First-principles data

Crystal	Symmetry	System	Functional	Remark	Result
IGZO (InGaZnO4)	P2/m	substitutional Tc on the Ga site, Ga and Zn ordered in rows, charge +3, spin 1/2, about Cs symmetry, nucleus: Zn with 4 O at 1.91 to 2.07 Å, 3.34 Å from the atom with the most spin, mean of 2 alike	r2SCAN on HSE06 geometries	-	quadrupole coupling constant of ⁶⁷Zn 14.9 MHz; Voronoi atomic spin population ρ 0.001 electrons
wurtzite zinc oxide	-	vacant Zn site adjacent to substitutional In on the Zn site, charge 0, spin 1/2, about C1 symmetry, nucleus: Zn with 4 O at 1.94 to 2.00 Å, 2.0 Å from the atom with the most spin	DD-PBE0 on HSE06 geometries	-	quadrupole coupling constant of ⁶⁷Zn 16.5 MHz; Voronoi atomic spin population ρ 0.006 electrons
diamond cubic Si	Fd-3m	Zn on Si's site, charge 0, spin 1, about C3v symmetry, nucleus: Zn with 4 Si at 2.34 to 2.45 Å, part of the defect and with the most spin	PBEsol on HSE06 geometries	the ground state is unsure; sensitive to the k-mesh; rough, as it's sensitive to the k-mesh	quadrupole coupling constant of ⁶⁷Zn -23.3 MHz